Within transition-state theory on rev-vdW-DF2//r2SCAN+rVV10 (no better than guessing on published processes), the initial uptake of (2,4-dimethylpentadienyl)(ethylcyclopentadienyl)ruthenium after the inhibitor 3-hexyne (100 Pa; a full layer wherever it stays) on pristine TiN(100) compared to amorphous Si$_3$N$_4$ bearing NH$_2$ (4.3 nm⁻²) and NH (4.3 nm⁻²) (gas-phase precursor at a pressure of 10 Pa) (remark: this method missed its lab check on sticking probabilities; first steps on ideal surfaces, not a film's selectivity; one patch of a glass that a learned potential made; the limits are for a further step that takes 1 s or no time; the slab has a lower form; this approach missed its lab check on selectivity; uptake on Si3N4 may be too low; uptake on TiN(100) is rough) is found to have a lower limit of log10 of the uptake rate on TiN(100) over that on Si3N4 (150 °C) of 0.1, a lower limit of log10 of the uptake rate on TiN(100) over that on Si3N4 (250 °C) of 3.3, a upper limit of log10 of the uptake rate on TiN(100) over that on Si3N4 (150 °C) of 10.7 and a upper limit of log10 of the uptake rate on TiN(100) over that on Si3N4 (250 °C) of 7.4.